First-principles data

According to optB86b-vdW, Ta2TeSe (space group R3m) has a density of 10.43 g/cc and a N(EF) of 0.339 per eV per atom. At the r²SCAN+rVV10 level, Nd2SbTe3 (space group P21/m) shows a density of 7.28 g/cc, a formation energy with respect to competing phases of -1 meV per atom and a N(EF) of 0.14 per eV per atom. According to DFT (PBEsol), ZrTa2C2 (space group R-3m) has a density of 11.96 g/cc and a N(EF) of 0.20 per eV per atom. According to r²SCAN+rVV10, Sn(SO4)Cl2 (space group P4/n) has a density of 2.76 g/cc and a cohesive energy of 3.99 eV per atom. According to r²SCAN+rVV10, Li2TaN2 (space group P-3m1) has a density of 8.09 g/cc, a formation energy with respect to competing phases of 112 meV per atom, a cohesive energy of 5.28 eV per atom and a N(EF) of 0.22 per eV per atom. At the DFT (r2SCAN) level, YAlSi (space group P63/mmc) shows a density of 3.97 g/cc, a formation energy with respect to competing phases of 32 meV per atom, a cohesive energy of 4.76 eV per atom and a N(EF) of 0.17 per eV per atom. According to r²SCAN+rVV10, KYTe2 (space group R-3m) has a density of 4.55 g/cc and a cohesive energy of 4.23 eV per atom. According to r²SCAN+rVV10, LaPS (space group P21/m) has a density of 4.84 g/cc, a formation energy with respect to competing phases of -69 meV per atom and a cohesive energy of 5.54 eV per atom. According to r²SCAN+rVV10, VSbO4 (space group P21/m) has a density of 4.30 g/cc and a cohesive energy of 5.28 eV per atom. Experimentally, VSbO4 (P42/mnm) has a density of 5980 kg/m³, or 5.98 g/cm³. According to vdW-DF3-opt2, RbPtSi (space group P4/nmm) has a density of 5.38 g/cc, a formation energy with respect to competing phases of 90 meV per atom and a N(EF) of 0.68 per eV per atom. At the r²SCAN+rVV10 level, NaLi2Cu2S3 (space group R-3m) shows a density of 3.40 g/cc, a formation energy with respect to competing phases of 16 meV per atom, a cohesive energy of 3.68 eV per atom and a N(EF) of 0.37 per eV per atom. According to r²SCAN+rVV10, Pd4AuBi2 (space group C2/m) has a density of 13.32 g/cc, a formation energy with respect to competing phases of 22 meV per atom, a cohesive energy of 4.04 eV per atom and a N(EF) of 0.45 per eV per atom. According to r²SCAN+rVV10, CsScSn2O6 (space group P-31m) has a density of 4.55 g/cc, a formation energy with respect to competing phases of 80 meV per atom and a cohesive energy of 5.25 eV per atom. According to DFT (r2SCAN), Ho2CF2 (space group P-3m1) has a density of 8.84 g/cc and a formation energy with respect to competing phases of -102 meV per atom. At the DFT (r2SCAN) level, CsLiWO4 (space group P63) shows a density of 4.59 g/cc, a formation energy with respect to competing phases of 6 meV per atom and a cohesive energy of 5.50 eV per atom. According to DFT (r2SCAN), CsNbMoO6 (space group Cc) has a density of 4.85 g/cc, a formation energy with respect to competing phases of -27 meV per atom and a cohesive energy of 5.83 eV per atom. At the DFT (PBEsol) level, SrMg4Sb (space group Cmcm) shows a density of 3.28 g/cc and a N(EF) of 0.43 per eV per atom. At the DFT (PBEsol) level, La3Al (space group Pm-3m) shows a density of 6.32 g/cc and a N(EF) of 1.35 per eV per atom. Measurements on it find a density of 5.576 g/cm³ (cubic, X-ray density). At the r²SCAN+rVV10 level, Mg5SiSb2 (space group R-3m) shows a density of 3.39 g/cc, a formation energy with respect to competing phases of 5 meV per atom and a cohesive energy of 2.81 eV per atom. According to r²SCAN+rVV10, tetragonal CsAuCl3 perovskite has a density of 4.98 g/cc, a formation energy with respect to competing phases of -29 meV per atom and a cohesive energy of 3.03 eV per atom. According to DFT (r2SCAN), PaB12 (space group Fm-3m) has a density of 5.69 g/cc, a formation energy with respect to competing phases of -58 meV per atom, a cohesive energy of 6.51 eV per atom and a N(EF) of 0.28 per eV per atom. According to DFT (r2SCAN), LiZn2BO4 (space group Pmn21) has a density of 4.65 g/cc, a formation energy with respect to competing phases of 13 meV per atom and a cohesive energy of 4.85 eV per atom. According to DFT (r2SCAN), CaGeSe2 (space group P21/m) has a density of 3.79 g/cc, a formation energy with respect to competing phases of 51 meV per atom and a cohesive energy of 3.98 eV per atom. At the DFT (r2SCAN) level, Sr2Rh4IrB4 (space group Fmmm) shows a density of 8.71 g/cc, a formation energy with respect to competing phases of 4 meV per atom, a cohesive energy of 5.84 eV per atom and a N(EF) of 0.38 per eV per atom.